Simulation summary

crystal, symmetry, theory, m_e* [m0]
Mg₂Cd₅STe₆, "R3m, No. 160", r2SCAN meta-GGA, 0.16
Zn₅Se₄Te, "R3m, No. 160", DFT (PBEsol), 0.08
Mg₂HgZnTe₄ (magnesium mercury zinc telluride), "Pmm2, No. 25", r2SCAN meta-GGA, 0.14
RbCsAg₃AuAs₂, "Cm, No. 8", r²SCAN+SOC, 0.38
AgAlGeSeS₃, "P1, No. 1", WC, 0.57
Ag₂HgGeS₂Se₂, "C2, No. 5", r2SCAN meta-GGA, 0.08
CoPb₂I₆ (cobalt lead iodide), "C2/m, No. 12", rVV10, 7.08
Sn2HfO4, P42/mbc, HSE06 hybrid DFT, 0.46
KCaI3, R-3, DFT (PBEsol), 0.31
CsYLuF7, Amm2, TPSS, 0.52
chalcopyrite zinc germanium nitride, -, mBJ, 0.24
K₃NaTe₂ (potassium sodium telluride), "P4̄m2, No. 115", optB88-vdW, 0.26